Calculations on CoNiSbI (P3m1) with DFT (LDA) yield a calculated E_g of 0.00 eV.

Calculations on CsRbCl2 (P4/mmm) with DFT-r2SCAN yield a CBM effective mass of 0.37 m₀.

Calculations on Ba3Y2S6 (I4/mmm) (shear strain of +1.12% between the [100] and [001] directions) with DFT-PBEsol yield a calculated E_g of 1.54 eV.

With GLLB-SC, we obtain for InAl2N3 (Cmc21) (+2% biaxial strain in (001), no Poisson relaxation) a calculated E_g of 3.45 eV.

With DFT-PBEsol, we obtain for PdNi3Sn4 (Pm) (+2% (100) biaxial strain) (remark: doubtful) a ΔE vs. the undeformed cell of 3.247 meV atom⁻¹.

Calculations on TiO2-II (-3% (010) biaxial strain) with GFN1-xTB (tight binding) (remark: doubtful) yield a hole effective mass (harmonic mean over directions) of 1.353 m₀. In the lab, unstrained TiO2 (anatase, I41/amd) shows a hole mass of 0.8 m_e.

Calculations on B2 RuAl (Pm-3m) with DFT-PBE yield a near-Fermi-level density of states (DOS, window half-width ≈ 0.2 eV) of 0.823 states/eV per atom and an average band velocity magnitude at E_F of 5.386 10⁵ m/s.

With PET-MAD-S 1.6 (machine-learned potential), we obtain for Hf3N2O3 (Cmcm) (-2.25% uniaxial strain along [100], other dimensions held) a ΔE vs. the undeformed cell of 7.601 meV atom⁻¹ and an applied uniaxial stress (σ > 0 for tension) of -7.763 GPa.

Calculations on In2BSb2As (Imm2) with PET-MAD-S 1.6 (machine-learned potential) yield a frequency of the lowest Γ-point optical mode (negative values denote imaginary frequencies) of 46.85 1/cm.

With DFT (LDA), we obtain for GaAl5P3Sb3 (Cm) a frequency of the lowest Γ-point optical mode (negative values denote imaginary frequencies) of 43.97 1/cm.

With DFT-PBEsol, we obtain for Cr3Ge (Pm-3m) a calculated E_g of 0.00 eV. Experimentally, Cr3Ge (A15, Pm-3n) has a band gap of 0 eV (a metal, no gap).

Calculations on Ta2SiC (P4/mmm) with DFT-r2SCAN yield an elastic modulus C13 of 86.58 GPa, an elastic modulus C33 of 487.1 GPa, an elastic modulus C44 of 89.81 GPa, a polycrystalline Poisson's ratio ν (Hill average) of 0.259, a polycrystalline P-wave velocity of 5.742 km s⁻¹ and a v_t (polycrystal) of 3.276 km s⁻¹.